formula  symmetry  system  functional  result
Sc3In2GaN6  C2/m  (100) surface, 4.8 Å film  PBE  surface energy σ 1.84 J/m²
θ-aluminum oxide  -  Ga substitutional on Al (6-fold site), site fraction 1/12  PET-OMAD-S (machine-learned potential)  energy of substitution 2.99 eV